crystal  symmetry  theory  formation enthalpy [eV/atom]
SnMg2Te3  Immm  DFT-LDA  -0.6